Calculated properties

Q: What does PBEsol give for HfZrN2O (Cm)?
A: The hole effective mass (harmonic mean over directions) is 1.156 m_e and the E_mix (ref. Hf2N2O and Zr2N2O, both Cm) is 0.880 meV per atom.

Task: estimate the PW91 result for Cd4ZnSe3S2 (Cm).
Answer: hole effective mass (harmonic mean over directions) 0.222 m_e and E_mix (ref. Cd4ZnS5 and Cd4ZnSe5, both Cm) 7.669 meV per atom

Q: What does PBE+D3(BJ) give for an atomically thin sheet of W2MoS3Se3 (Cm) (2 layers)?
A: The hole effective mass (harmonic mean over directions) is 1.065 m_e.

Task: estimate the LDA result for the sodium indium sulfide NaInS2 (R-3m) (remark: doubtful).
Answer: hole effective mass (harmonic mean over directions) 0.723 m_e

Task: estimate the revPBE result for ZrGeSi4N8 (Pm).
Answer: hole effective mass (harmonic mean over directions) 1.291 m_e

Task: estimate the PBE result for CsKSe3 (Cmc21).
Answer: hole effective mass (harmonic mean over directions) 2.426 m_e, Voigt–Reuss–Hill shear modulus 6.21 GPa, E_VRH 15.82 GPa, max. Γ phonon freq. (computed cell) 244.9 cm-1, E_mix (ref. Cs2Se3 and K2Se3, both Cmc21) 5.515 meV per atom and VRH Poisson's ratio 0.275

Task: estimate the PBE+D3(BJ) result for a sheet of WMoO4 (Cm) (1 layer).
Answer: hole effective mass (harmonic mean over directions) 0.777 m_e

Task: estimate the PBEsol result for GeCSi6O16 (P-4) (remark: doubtful).
Answer: hole effective mass (harmonic mean over directions) 7.356 m_e